Simulation summary

CoAg3F7 (space group P1) | HSE06 | computed min. direct gap 1.30 eV
Zr0.59Ni0.41 glass | r²SCAN (remark: a learned potential made the glass; the density missed its lab check) | Young modulus 67.136 GPa | mean coordination by solid-angle shells 12.213 | mean bond length by solid-angle shells 2.937 Å
LaY2In3Te6 (space group C2/m) | r2SCAN + SOC (remark: The undoped crystal's own electrons and holes change the coefficient by 10 μV/K or more up to 10¹⁸ per cm³ at 300 K, up to 10¹⁹ at 600 K and up to 10¹⁹ at 900 K, and the second set's often at heavier doping and lower temperature too. Those values hang on the gap, and on giving electrons and holes the same relaxation time. r2SCAN usually makes a gap too narrow. HSE06 gives these bands a gap of 0.28 eV) | S (undoped, third-best conducting axis, 600 K) 9 uV/K
Mo2InBi3O12 (space group C2/c), substitutional Pb impurity at the Bi site (PbBi), Wyckoff 4e, fractional coordinates (0, 0.16, 0.25), defect formation energy minimized over allowed chemical potentials | r2SCAN with HSE06 band edges | defect formation energy with EF halfway between the VBM and CBM 0.40 eV
Li2IrO3 (lithium iridate) (space group P-1) | r²SCAN | average Bader volume of Li 2.8 Å^3 | average Bader volume of Ir 11.8 Å^3 | average Bader volume of O 11.9 Å^3
I41/amd Sn(100) on P-421c Pd4Se(100) | r2SCAN+rVV10 (remark: the work of separation and contact potential missed their lab checks) | Φ(Sn) − Φ(Pd4Se) -0.93 eV
Zn2AgCa4 (space group I4/mmm) | r²SCAN | magnetization M 0.00 μ_B/atom
monoclinic AlNbO4 (space group C2/m), Tb on Nb's site, in the growth that favours it most | r2SCAN with HSE06 band edges (remark: further charges may be stable) | E_f(q = 0, EF = E_VBM) 4.39 eV | E_f(q = -1, EF = E_VBM) 6.72 eV | E_f(q = -2, EF = E_VBM) 9.38 eV
SnZnSbAs (space group R3m) | r2SCAN+rVV10 | square root of the c-axis mean-square displacement (MSD) of As at 298 K 0.115 Å | rms displacement of As perpendicular to c at 298 K 0.108 Å
TiCuNaS3 (space group Pnma), substitutional Mg impurity at the Cu site (MgCu) | HSE06 (remark: further charges may be stable) | (0/+) donor level above the valence band 0.57 eV | (0/+) donor level below the conduction band 0.39 eV
In2HgCs2Br6 (space group P-1) | r2SCAN+rVV10 | zz component of the Hg electric-field-gradient tensor in its principal axis system -7.33 ×10²¹ V/m² | Hg-site field-gradient asymmetry parameter 0.72
ReLiO2F4 (space group P-421m) | r²SCAN (remark: signs depend on the cell's orientation) | SHG coefficient d14 -0.02 pm/V
Ca2Ir3O8 (space group C2/m) | r²SCAN | θCW 62 K
TaGaSrO5 (space group C2/c), substitutional Mg impurity at the Ga site (MgGa), under the most favorable growth conditions for the defect | r2SCAN with HSE06 band edges | defect formation energy with EF halfway between the VBM and CBM 0.69 eV
P-3m1 TiS2(0001) on I4/mmm Bi2O2Te(112) | r2SCAN+rVV10 with HSE06 band edges | conduction-band edge of TiS2 above that of Bi2O2Te 0.36 eV
ZnAu2Cu9 (space group P4/mmm) | r²SCAN | zz component of the Au electric-field-gradient tensor in its principal axis system -0.15 ×10²¹ V/m² | Au-site field-gradient asymmetry parameter 0.00 | abs(CQ) for Au 1.95 MHz | highest-frequency Au NQR line 0.976 MHz
MnK3O3 (space group P21/c) | r²SCAN | θCW -164 K
AuCs2ICl6 (space group I4/mmm) | r2SCAN+rVV10 | abs(CQ) for Au 387 MHz | highest-frequency Au NQR line 194 MHz
AgCoY2C (space group P4/mmm) | r2SCAN + SOC | MAE 0.19 meV per magnetic atom
Hg4CaF12 (space group I4/mmm) | r²SCAN | abs(CQ) for Hg 84.5 MHz | highest-frequency Hg NQR line 42.6 MHz
Na2Sb4O7 (space group C2/c), substitutional Sn impurity at the Sb site (SnSb), Wyckoff site 8f, x = 0.14, y = 0.25, z = 0.68, optimal growth conditions for forming this defect | r2SCAN with HSE06 band edges | defect formation energy with EF halfway between the VBM and CBM 1.01 eV
Fe0.63Nb0.07Si0.18B0.12 glass | r²SCAN (remark: a learned potential made the glass; the density missed its lab check) | Young modulus 143.538 GPa | mean coordination by solid-angle shells 12.005 | mean bond length by solid-angle shells 2.527 Å
V2O3 (vanadium(III) oxide) (space group C2/c) | r²SCAN | θCW -92 K | magnon velocity (minimum) 17 km s⁻¹; vs measured: V2O3 (R-3c): Curie-Weiss temperature -600 K (powder, metallic state, below 400 K)
Pu2N2Se (space group P-3m1) | r²SCAN | average Bader volume of Pu 17.7 Å^3 | average Bader volume of N 13.2 Å^3 | average Bader volume of Se 27.1 Å^3